Simulation summary

Compound; Space group; Case; Method; Remark; Workfunction [eV]
V₅Ru₂Fe; I4/mmm, no. 139; (1 0 0) face, 4.1 Å slab; HISS; -; 4.5
Zr₄NbZn₅; P4/mmm, no. 123; (1 1 0) face, 9.5 Å slab; optB88-vdW; -; 4.3
Sr3CaZn2; -; (110) film, about 8 Å thick, with Ba for the outermost Ca; WC; -; 1.2
IrIn₃; Pnma, no. 62; (1 1 0) face, 13.9 Å slab; vdW-DF-C09; -; 4.2
Ti₂TaRu₆Al₃; P3̄m1, no. 164; (101̄0) face, 7.4 Å slab; HSE06; -; 4.1
Co4PdNi3; C2/m; (010) surface, 3.8 Å film; r2SCAN; -; 4.3
Ru₂Co₃Ni; P3m1, no. 156; (112̄0) face, 5.2 Å slab; PBEsol; -; 4.6
NiCo₂Ge₂; P6̄m2, no. 187; (112̄0) face, 5.8 Å slab; HSE06; "not the ground state; doubtful"; 4.6
Zr₄Co; Ibam, no. 72; (1 1 0) face, 10.9 Å slab; GAM; -; 3.0
Fe5CoNi4; P4/mmm; (110) surface, 7.0 Å film; PBEsol; -; 4.8
Pd₈Al; I4/mmm, no. 139; (0 0 1) face, 7.7 Å slab; PBEsol; -; 5.1
Co₃AgCu₃; R3m, no. 160; (112̄0) face, 6.4 Å slab; PBEsol; -; 4.5